Crystal & System & Functional & Remark & Core-level Hf 4f7/2 binding energy (from the vacuum level of the adsorbate-free surface, calibrated to one measured line) [eV] \\
\hline
hydroxylated monoclinic HfO2(001), with 7.6 bridging OH per nm² & surface Hf atom (bonded to 6 O, and to O of the adsorbate; 1.1 Å below the adsorbate-free surface's top heavy atom) beside the adsorbed product of the step O-HfCl3* + H2O → O-HfCl2(OH)* + HCl (earlier: HfCl4 binds at O-H and loses Cl as HCl), coverage 0.95 per nm² & PBEsol ΔSCF on r²SCAN+rVV10 geometries & its lab check passed, but had no case like this; its calibration, in a metal, may not carry over; the product may have lower forms; less sure for a transition metal in a compound & 21.23 \\